## Ba2BiTaO6 (space group R-3)
r²SCAN results
mean Bader basin volume (Ba): 23.3 Å³
mean Bader basin volume (Bi): 16.7 Å³
mean Bader basin volume (Ta): 8.9 Å³
mean Bader basin volume (O): 14.2 Å³

## rhombohedral NiSr2Ge (space group R3m, No. 160)
r²SCAN+rVV10 results
mean Bader basin volume (Sr): 35.7 Å³
mean Bader basin volume (Ni): 22.6 Å³
mean Bader basin volume (Ge): 30.3 Å³

## tetragonal AmLa4N5 (space group I4, No. 79)
r²SCAN results
mean Bader basin volume (La): 20.0 Å³
mean Bader basin volume (Am): 19.4 Å³
mean Bader basin volume (N): 16.5 Å³

## Hg3In2Se5S (space group R3)
r²SCAN+rVV10 results
mean Bader basin volume (Hg): 25.8 Å³
mean Bader basin volume (In): 21.1 Å³
mean Bader basin volume (Se): 32.2 Å³
mean Bader basin volume (S): 27.9 Å³

## triclinic C6H9O9P3 (space group P-1, No. 2)
r²SCAN+rVV10 results
mean Bader basin volume (C): 11.5 Å³
mean Bader basin volume (H): 2.8 Å³
mean Bader basin volume (P): 3.5 Å³
mean Bader basin volume (O): 17.8 Å³

## tetragonal Sn2GaMg (space group P4/mmm, No. 123)
r²SCAN results
mean Bader basin volume (Mg): 7.7 Å³
mean Bader basin volume (Ga): 22.7 Å³
mean Bader basin volume (Sn): 31.0 Å³

## monoclinic Ti3PbO7 (space group P21/m, No. 11)
r²SCAN results
mean Bader basin volume (Pb): 20.7 Å³
mean Bader basin volume (Ti): 7.0 Å³
mean Bader basin volume (O): 13.2 Å³

## tetragonal Ru2EuSi2 (space group I4/mmm, No. 139)
r²SCAN results
mean Bader basin volume (Eu): 18.0 Å³
mean Bader basin volume (Ru): 19.7 Å³
mean Bader basin volume (Si): 14.8 Å³